compound; symmetry; method; formation enthalpy [eV atom⁻¹]
Ag4O(NO3)2; P-4n2; DFT-HSE06; -0.16